Computed values

[HSE06] cubic boron monoarsenide, Ti_B center, lowest-energy configuration for each charge state (remark: not checked against measurements): defect relaxation volume for q = 0 = 20.9 Å3, minimum dE_f/dε over defect orientations for biaxial tensile strain in the (001) plane, charge state 0 = -307 meV/%, largest (most positive or least negative) strain derivative of the formation energy among defect orientations, (001) biaxial tension, q = 0 = -251 meV/%, rate of change of the formation energy with uniaxial-stress tensile strain along [110], q = 0, lowest value over orientations = -151 meV/%, dE_f/dε for uniaxial stress ∥ [110] (ε > 0 in tension, q = 0, max. over orientations) = -123 meV/%
[rev-vdW-DF2] reaction W(C6H6)2* + O* → W(C6H6)* + cyclo[CH(O)CHCHCHCHCH]* on W(110) (remark: this method puts whole depositions too far uphill; an adsorbate's ring lies on the surface, and has nearly left its metal): energy change of the surface reaction, each species adsorbed on its own = -2.50 eV
[binary-encounter-Bethe (BEB) theory on G0W0 levels//ωB97X-D3(BJ)] gaseous GeClBr, name: bromochlorogermylene (remark: not checked against measurements): total ionisation cross section σ_ion for 12 eV electrons = 0.598 Å², total ionisation cross section σ_ion for 15 eV electrons = 2.58 Å², total ionisation cross section σ_ion for 20 eV electrons = 5.56 Å², total ionisation cross section σ_ion for 30 eV electrons = 9.13 Å², total ionisation cross section σ_ion for 50 eV electrons = 11.4 Å², total ionisation cross section σ_ion for 70 eV electrons = 11.4 Å²
[HSE06] O vacancy complexed with added nitrogen near the interface of an Al2O3 film with its Si(001) substrate, interface 1 (upper Si(001) against Al2O3) + 0.2 Å into a-Al2O3 (remark: one site in one model; shallow levels aren't counted): stable charge state q for E_F = E_V (Si) = 0.00 e, thermodynamically stable charge state for E_F at the Si CBM = -1 e
[r2SCAN ΔSCF on r2SCAN+rVV10 geometries] clean h-La2O3(0001) surface, surface O atom (bonded to O and 4 La; 2.2 Å below the adsorbate-free surface's top heavy atom) beside reacted ClF3 (split into ClF (on La) and 2 × F (on La)), adsorption density 0.83 nm⁻² (remark: its lab check passed, but had no case like this; the substrate's O line converged slowly; other products may be lower): initial-state part of BE(O 1s) − BE(substrate O 1s) = 2.65 eV
[r2SCAN on r2SCAN+rVV10 geometries] bare β-Si3N4(0001), F atom (bonded to Si of the surface; F-surface Si 1.58 Å) of reacted CF4 (split into CF2 (on N) and 2 × F (on Si)), coverage 0.67 per nm² (remark: the surface is metastable, as it has a lower form; other products may be lower): Bader charge on F in the ground state = -0.84 e, Bader charge of F with the core hole (hole charge included) = -0.02 e, number of electrons gained by the adsorbate on core-hole formation from Bader analysis, which overestimates the charge transfer = 0.20
[RPBE//rev-vdW-DF2] HI* dissociation to H* + I* on I-precovered (6.7 nm⁻²) Si-terminated Mo3Si(110), supercell area of 1.35 nm² (remark: any barrier to entering the layer is left out): transition-state energy relative to the gas-phase reactant = 0.95 eV
[HSE06 on r2SCAN geometries] a-In–Ga–Zn–O with cation ratio In:Ga:Zn = 5:1:6, O atom (neighbours Ga at 1.87 Å (which has 3 O), Zn at 1.92 Å (4 O), Zn at 2.04 Å (5 O), In at 2.43 Å (6 O); 2.78 Å from the defect) at an O vacancy holding one H (charge 0; as H on metal; the missing O was bonded to 1 In, 1 Ga and 1 Zn; nearest metals Zn at 1.7 Å, Ga at 1.8 Å, In at 2.3 Å, Zn at 3.4 Å and Zn at 3.5 Å) (remark: not checked against measurements; a learned potential made the glass; it may ionize in a larger cell; this form is never the stable one in HSE06): Fermi contact coupling A_iso of ¹⁷O = -35.2 MHz, smallest-magnitude principal value of the ¹⁷O hyperfine tensor = -24.4 MHz, principal value of A(¹⁷O) with the second-largest magnitude = -24.7 MHz, principal ¹⁷O HFCC (largest in magnitude) = -56.6 MHz
[r²SCAN] zinc-blende ZnS, nearest-neighbor Na_Zn–H_i pair, lowest-energy configuration for each charge state (remark: not checked against measurements): algebraically smallest eigenvalue of P_ij, the elastic dipole tensor, in the 0 charge state (positive if the crystal expands) = 3.6 eV, median of the three elastic dipole tensor eigenvalues for the defect with charge 0 (positive when the crystal tends to expand) = 9.6 eV, highest principal component of the elastic dipole tensor, P_max (charge state 0, positive for expansion of the host) = 9.6 eV
[r2SCAN with semicore states] amorphous In-Ga-Zn oxide (In:Ga:Zn = 1:4:1), O atom (bonded to 1 In and 2 Ga at 1.86 to 2.14 Å), defect-free, quenched sample 6 (remark: such values missed their lab check; a learned potential made the glass): C_Q (e²qQ/h) of ¹⁷O = 5.70 MHz
[HSE06 ΔSCF] commensurately grown Si0.5Ge0.5 on the (001) surface of silicon, Ge atom (bonded to 3 Si at 2.40 to 2.67 Å and 1 Ge at 2.52 Å; 2.1 Å from the defect's centre; 6.0 Å into the Si0.5Ge0.5 from the interface) at a Ge vacancy (charge -2; 4.9 Å into the Si0.5Ge0.5 from the interface) in a stack (remark: atoms' shifts narrowly missed their lab check; one small model of the interface): ΔBE (Ge 2p, same atom, with defect minus without) = -0.91 eV
[r2SCAN+rVV10] freestanding HfO2 membrane with (011) faces and 8 cation layers, derived from the polar oIII polymorph (Pca2_1), P ∥ c, 4 H2O(ads) per face and 1 H⁺ transferred (+ face → − face) per 37 Å² cell (remark: not checked against measurements; some molecules are loosely bound and turn easily; sensitive to the arrangement of H; the k-mesh can miss a band edge): bulk-referenced electron affinity (negative polarization face) = 1.30 eV